Computed values

Within r2SCAN+rVV10, Ca2LaYTe4 in P2/m (remark: metallic, and in good metals electrons carry most of the heat) is found to have a Pugh's ratio B/G of 1.78, a longitudinal acoustic velocity of 4.09 km s⁻¹, a transverse wave speed cT of 2.32 km s⁻¹, an average sound speed v_avg of 2.58 km s⁻¹, a θD of 244 K and a minimal lattice thermal conductivity (k_min) of 0.49 W/mK.
Within DFT (r2SCAN), LaRhIrGe2 in I-4m2 (remark: metallic, and in good metals electrons carry most of the heat) is found to have a Pugh's ratio B/G of 1.68, a longitudinal acoustic velocity of 4.83 km s⁻¹, a transverse wave speed cT of 2.78 km s⁻¹, an average sound speed v_avg of 3.09 km s⁻¹, a θD of 346 K and a minimal lattice thermal conductivity (k_min) of 0.82 W/mK.
Within DFT (r2SCAN), CrPt2Si3 in Pmc21 (remark: metallic, and in good metals electrons carry most of the heat) is found to have a Pugh's ratio B/G of 2.01, a longitudinal acoustic velocity of 5.50 km s⁻¹, a transverse wave speed cT of 3.01 km s⁻¹, an average sound speed v_avg of 3.35 km s⁻¹, a θD of 415 K and a minimal lattice thermal conductivity (k_min) of 1.1 W/mK.
Within r2SCAN+rVV10, Ge4SeS3 in P-1 is found to have a Pugh's ratio B/G of 1.34, a longitudinal acoustic velocity of 3.67 km s⁻¹, a transverse wave speed cT of 2.24 km s⁻¹, an average sound speed v_avg of 2.48 km s⁻¹, a θD of 264 K and a minimal lattice thermal conductivity (k_min) of 0.58 W/mK.
BaPb2O2Te in P2_1/m was studied in r2SCAN+rVV10, where its Pugh's ratio B/G equals 1.95, its longitudinal acoustic velocity equals 2.63 km s⁻¹, its transverse wave speed cT equals 1.45 km s⁻¹, its average sound speed v_avg equals 1.62 km s⁻¹, its θD equals 162 K and its minimal lattice thermal conductivity (k_min) equals 0.35 W/mK.
La6RhZn in I4/mmm was studied in DFT (r2SCAN) (remark: metallic, and in good metals electrons carry most of the heat), where its Pugh's ratio B/G equals 2.42, its longitudinal acoustic velocity equals 2.97 km s⁻¹, its transverse wave speed cT equals 1.53 km s⁻¹, its average sound speed v_avg equals 1.71 km s⁻¹, its θD equals 162 K and its minimal lattice thermal conductivity (k_min) equals 0.34 W/mK.
Within DFT (r2SCAN), ErOsB2 in Pnma (remark: metallic, and in good metals electrons carry most of the heat) is found to have a Pugh's ratio B/G of 1.60, a longitudinal acoustic velocity of 5.64 km s⁻¹, a transverse wave speed cT of 3.29 km s⁻¹, an average sound speed v_avg of 3.65 km s⁻¹, a θD of 473 K and a minimal lattice thermal conductivity (k_min) of 1.3 W/mK.
Within DFT (r2SCAN), FeB-type NdPt (remark: metallic, and in good metals electrons carry most of the heat) is found to have a Pugh's ratio B/G of 3.21, a longitudinal acoustic velocity of 3.49 km s⁻¹, a transverse wave speed cT of 1.64 km s⁻¹, an average sound speed v_avg of 1.85 km s⁻¹, a θD of 190 K and a minimal lattice thermal conductivity (k_min) of 0.45 W/mK.
Within DFT (r2SCAN), TaPd12In3 in P4/mmm (remark: metallic, and in good metals electrons carry most of the heat) is found to have a Pugh's ratio B/G of 2.68, a longitudinal acoustic velocity of 4.65 km s⁻¹, a transverse wave speed cT of 2.32 km s⁻¹, an average sound speed v_avg of 2.60 km s⁻¹, a θD of 309 K and a minimal lattice thermal conductivity (k_min) of 0.82 W/mK.
Within DFT (r2SCAN), YbSn in P4/mmm (remark: metallic, and in good metals electrons carry most of the heat) is found to have a Pugh's ratio B/G of 1.73, a longitudinal acoustic velocity of 3.15 km s⁻¹, a transverse wave speed cT of 1.80 km s⁻¹, an average sound speed v_avg of 2.00 km s⁻¹, a θD of 200 K and a minimal lattice thermal conductivity (k_min) of 0.42 W/mK.
Within DFT (r2SCAN), Ta3GeN in Cmcm (remark: metallic, and in good metals electrons carry most of the heat) is found to have a Pugh's ratio B/G of 2.37, a longitudinal acoustic velocity of 5.15 km s⁻¹, a transverse wave speed cT of 2.68 km s⁻¹, an average sound speed v_avg of 3.00 km s⁻¹, a θD of 368 K and a minimal lattice thermal conductivity (k_min) of 0.99 W/mK.
MnGa2SbO8 in Cmmm was studied in r2SCAN+U (remark: metallic, and in good metals electrons carry most of the heat), where its Pugh's ratio B/G equals 2.05, its longitudinal acoustic velocity equals 7.59 km s⁻¹, its transverse wave speed cT equals 4.13 km s⁻¹, its average sound speed v_avg equals 4.61 km s⁻¹, its θD equals 631 K and its minimal lattice thermal conductivity (k_min) equals 1.9 W/mK.
Within DFT (r2SCAN), Ta8Nb3 in C2/m (remark: metallic, and in good metals electrons carry most of the heat) is found to have a Pugh's ratio B/G of 3.39, a longitudinal acoustic velocity of 4.34 km s⁻¹, a transverse wave speed cT of 2.00 km s⁻¹, an average sound speed v_avg of 2.25 km s⁻¹, a θD of 255 K and a minimal lattice thermal conductivity (k_min) of 0.67 W/mK.
BaSr2F7 in C2/m was studied in DFT (r2SCAN), where its Pugh's ratio B/G equals 2.95, its longitudinal acoustic velocity equals 4.54 km s⁻¹, its transverse wave speed cT equals 2.19 km s⁻¹, its average sound speed v_avg equals 2.47 km s⁻¹, its θD equals 282 K and its minimal lattice thermal conductivity (k_min) equals 0.73 W/mK.
HfTi5N4 in C2/m was studied in DFT (r2SCAN) (remark: metallic, and in good metals electrons carry most of the heat), where its Pugh's ratio B/G equals 1.72, its longitudinal acoustic velocity equals 7.58 km s⁻¹, its transverse wave speed cT equals 4.34 km s⁻¹, its average sound speed v_avg equals 4.82 km s⁻¹, its θD equals 630 K and its minimal lattice thermal conductivity (k_min) equals 1.7 W/mK.
Within DFT (r2SCAN), BaRh2B2N in I4/mmm (remark: metallic, and in good metals electrons carry most of the heat) is found to have a Pugh's ratio B/G of 3.21, a longitudinal acoustic velocity of 5.53 km s⁻¹, a transverse wave speed cT of 2.59 km s⁻¹, an average sound speed v_avg of 2.92 km s⁻¹, a θD of 367 K and a minimal lattice thermal conductivity (k_min) of 1.1 W/mK.